First-principles data

Q: What does r²SCAN give for ZnTiN2 (I-42d)?
A: The hole mass (harmonic mean over directions) is 0.966 m_e.

Task: estimate the r²SCAN result for YTi2N3 (I4/mmm) (remark: doubtful: the average over energy may be far from the value at the Fermi level itself, and can even change the other way).
Answer: density of states within about 0.2 eV of the Fermi level 0.402 states/eV per atom

Task: estimate the r²SCAN result for TiNiCu4Al2 (Pmmm).
Answer: lattice constant a 3.456 Å, lattice constant b 5.330 Å, lattice constant c 5.512 Å, density 6.783 g/cm³, mean distance to the nearest neighbour 2.566 Å and shortest distance from Cu to its first shell of neighbours 2.551 Å

Q: What does LDA give for CsCrAs2S7 (C2) (lattice fixed to that of CsCrP2S7)?
A: The largest spin moment on one atom is 2.847 μB.

Q: What does r²SCAN+rVV10 give for TiVPtS6 (Cm) ((010)-plane biaxial strain: -3%)?
A: The largest spin moment on one atom is 1.172 μB.

Task: estimate the PBEsol result for Nb6NiAu (Pm-3).
Answer: lowest optical phonon at the zone centre (negative if imaginary) 91.75 cm⁻¹

Q: What does PBEsol give for Li2InGaS4 (I-42m)?
A: The mean electron mass is 0.23 electron masses.

Q: What does LDA give for RuCo2Ni2Al5 (R3m)?
A: The density of states within about 0.2 eV of the Fermi level is 0.680 states/eV per atom, the spin polarisation near the Fermi level is 0.17 % and the largest spin moment on one atom is 0.154 μB.